DFT results

Calculations on SiH3Cl on PF3-covered, Si-terminated CoSi2(111) (PF3 coverage 1.8 nm⁻²) (supercell area of 1.12 nm²) with rev-vdW-DF2 yield a Si-H bond length of the adsorbed species of 1.49 angstrom and a Si-Cl bond length of the adsorbed species of 2.08 angstrom.